At the HSE06 on r2SCAN geometries level, an H atom (of a hydroxyl; nearest O at 0.997 and 1.74 Å; its O has Ga at 1.87 Å (which has 4 O), Ga at 1.94 Å (5 O)) at an O vacancy holding two H (charge +2; as one H on metal and a hydroxyl; the missing O was bonded to 3 Ga; nearest metals Ga at 1.9 Å, Ga at 2.0 Å, Ga at 2.4 Å, In at 3.3 Å and Ga at 3.3 Å) in amorphous indium-gallium oxide (1:1 In:Ga) (remark: such values missed their lab check, which had only other elements; a learned potential made the glass) shows a ²H C_Q of 0.199 MHz and a quadrupolar asymmetry parameter η$_{Q}$ of 0.08.

According to r2SCAN+rVV10, a short-circuited Pt(111)/wurtzite AlN(0001)/Pt(111) capacitor (8 cation planes thick, fcc Pt strained to fit the film, abrupt single-domain model, with 1/3 H added for each outermost cation at its top interface) (remark: not checked against measurements; an electrode reconstructed) has a shift in the average of the top and bottom electron barriers on switching the polarization from down to up of 0.01 eV, an energy of the up-polarized state relative to the down-polarized state of 0.59 J/m2 and a first-order estimate of the voltage applied to the top electrode for equal stability of both polarities of -0.22 V.

According to r2SCAN, the hydrogen-hydrogen pair (H$_{i}$–H$_{i}$) in BN (F$\bar{4}$3m) (charge 0, C3v symmetry, atom: the defect's H nearest to B, with 1 B as neighbours) has a highest local vibrational mode (LVM) frequency with only this atom allowed to move of 3167 cm⁻¹, an Einstein-oscillator wavenumber ν̃_E for one atom vibrating along its second-stiffest axis in an otherwise rigid lattice of 1828 cm⁻¹ and a lowest vibrational wavenumber from the single-atom partial Hessian (all other atoms frozen) of 1816 cm⁻¹.

At the HSE06 level, a vacancy of Cd in zinc-blende CdTe (F-43m) (net spin 0 μB at charge 0 and 1 μB at charge -1) (remark: one charge is never the lowest (negative U)) shows an acceptor ionization energy (−/0) of 0.65 eV and an E$_{c}$ − ε(−/0) of 0.87 eV.

At the r2SCAN level, substitutional nitrogen (N_O) near the interface in an amorphous HfO$_{2}$-on-InGaZn$_{4}$O$_{7}$ stack, both layers amorphous (at a depth of 1.7 Å in amorphous HfO$_{2}$ from interface 2, 3-fold coordinated by Hf) (remark: one site in one model; a metastable level in HSE06; includes a wider rearrangement of the stack; not converged with the cell's size; its depth differs with its charge; the same calculation in HSE06 missed its lab check) shows a +3/+2 CTL referenced to the VBM of amorphous InGaZn$_{4}$O$_{7}$ of 0.97 eV and a +2/+1 CTL referenced to the VBM of amorphous InGaZn$_{4}$O$_{7}$ of 0.86 eV.

At the LAK with a full core hole on r2SCAN geometries level, an O atom (neighbours Ga at 1.88 Å (which has 5 O), Zn at 1.93 Å (4 O), In at 2.13 Å (5 O); 1.88 Å from the defect) at an O vacancy (charge +2; the missing O was bonded to 2 In and 1 Zn; nearest metals Zn at 2.2 Å, In at 2.3 Å, In at 2.9 Å, Ga at 3.0 Å and In at 3.6 Å) in non-crystalline In–Ga–Zn oxide with [In]:[Ga]:[Zn] = 10:1:1 (broadening of 1 eV, energy axis shifted so the ZnO peak matches experiment) (remark: not checked against measurements; a learned potential made the glass) shows an O K-edge σ$_{abs}$ at peak 1 of 5 of 1.19 Mb, a σ$_{peak}$ (O K-edge, 2nd of 5 peaks) of 0.72 Mb, an O K-edge XANES intensity at the top of peak 3 of 5 (as a cross section) of 0.51 Mb, an O K-edge absorption cross section at the 4th of 5 peaks of 0.50 Mb and an O K-edge absorption cross section at the 5th of 5 peaks of 0.42 Mb.

According to ωB97M-V/C-PCM//B3LYP-D4 with no outer waters, the aqueous equilibrium [Zr(OH)4(H2O)2] + C5H9NO4 ⇌ [Zr(C5H8NO4)(OH)3(H2O)] + 2 H2O (ligand, in any protonation state: L-glutamate) (remark: not checked against measurements, and ωB97M-V/SMD's mean absolute error on binding constants is 9.3 log units) has a log K at 25 °C of 10.9.

At the r2SCAN + T-matrix and Boltzmann transport level, carbon on the nitrogen site in beta-Si$_{3}$N$_{4}$ (Wyckoff 2c N site on the 3-fold axis, charge state +1, off-centre C, phonon–carrier scattering neglected, n$_{d}$ = 1×10²⁰ cm⁻³, orientation-averaged) (remark: this method missed its lab check on dopants that give free carriers; the defect's scattering is probably a little low; this method makes the pure crystal's conductivity far too high) shows an extra thermal resistivity at T = 300 K of 2.2 m K/kW.